Task: estimate the MACE-MPA-0 (machine-learned potential) result for cubic scandium nitride.
Answer: longitudinal sound velocity vl (polycrystalline) 9.808 km s⁻¹, shear sound speed (polycrystalline) 6.204 km s⁻¹ and Debye temperature from elastic constants 899.9 K
In experiments on it, the Debye temperature is 721 K.

Q: What does r2SCAN give for β-mercury sulfide (F-43m, No. 216)?
A: The longitudinal sound velocity vl (polycrystalline) is 3.239 km s⁻¹, the shear sound speed (polycrystalline) is 1.397 km s⁻¹ and the Debye temperature from elastic constants is 158.6 K.
As measured, HgS (cinnabar, P3121) has a longitudinal speed of sound of 2.4 km/s and a transverse speed of sound of 1.27 km/s. As measured, HgS (phase not stated) has a Debye temperature of 152 K (calorimetric, extrapolated to 0 K).

Q: What does PBEsol give for rock-salt lanthanum nitride (Fm-3m, No. 225)?
A: The longitudinal sound velocity vl (polycrystalline) is 5.632 km s⁻¹, the shear sound speed (polycrystalline) is 3.155 km s⁻¹ and the Debye temperature from elastic constants is 397.9 K.
In experiments on LaN (Fm-3m), the Debye temperature is 300 K (B1, calorimetric, computed per mole of metal atoms only, low-temperature specific heat).

Task: estimate the SevenNet-0 (machine-learned potential) result for Ca3ZnSe4 (Pm-3m).
Answer: longitudinal sound velocity vl (polycrystalline) 4.521 km s⁻¹, shear sound speed (polycrystalline) 2.452 km s⁻¹ and Debye temperature from elastic constants 279.2 K